DFT results

## ordered GeSe₀.₄Te₀.₆ (space group R-3m), at a pressure of 1.5 GPa
hybrid DFT (HSE06) results
calculated band gap: 0.36 eV

## ScGa₂Al₂N₅ (space group R3m), at a pressure of 10 GPa
DFT (LDA) results
calculated band gap: 2.81 eV

## NbNiAl2 (space group I-4m2), -1% uniaxial strain along [100]
revTPSS results
calculated band gap: 0.00 eV

## β-Ge3N4 (space group P63/m)
HSE06@PBE results
calculated band gap: 3.26 eV